Computed values

A neutral tantalum-site vacancy (V_Ta) in cubic TaIrCu4 (F-43m) (24-site supercell, all Δμ = 0 relative to the elemental phases) was studied in DFT (PBEsol), where its defect formation enthalpy ΔHf equals 4.05 eV.

A neutral Sn-on-Pd antisite (site 2 of 3) in Sr2Pd4Sn3As (P-4m2) (30-atom cell, from the pure elements) was studied in HSE06 hybrid DFT (remark: doubtful: it includes the strain energy of another functional's geometry), where its defect formation enthalpy ΔHf equals 0.99 eV.

The (010) surface plane of monoclinic GaAl2PSb2 (Cm) (t_film = 6.3 Å) was studied in r2SCAN+D3(BJ)-ATM, where its E_surf equals 0.83 J/m2.

Pb substituting for Ag in Ag2IrF6 (P-31m) (1 in 6) was studied in HSE06 hybrid DFT, where its N(E) within ~0.4 eV of EF equals 0.149 states/eV per atom, its spin polarization P close to the Fermi level equals -100 %, its net magnetic moment of the simulation cell (spin only) equals 2 Bohr magnetons and its maximum site-projected spin moment equals 0.416 Bohr magnetons.

Within r2SCAN meta-GGA, the (11-20) surface plane of trigonal AuSnAs (P3m1) (t_film = 7.8 Å) is found to have an E_surf of 0.61 J/m2.

Sodium at the hafnium position (Na_Hf) in monoclinic HfS3 (P2_1/m) (sublattice concentration 1/8) was studied in MVS, where its net magnetic moment of the simulation cell (spin only) equals 0.997 Bohr magnetons and its maximum site-projected spin moment equals 0.164 Bohr magnetons.

Within r2SCAN+D3(BJ), the (100) surface plane of tetragonal ScPd7As2 (I4/mmm) (t_film = 8.0 Å) is found to have a N(E) within ~0.2 eV of EF of 0.423 states/eV per atom.

Within r2SCAN meta-GGA, antimony at the arsenic position (Sb_As) in tetragonal LiRaAgAs2 (I-4m2) (sublattice concentration 1/10) is found to have a N(E) within ~0.4 eV of EF of 0.183 states/eV per atom.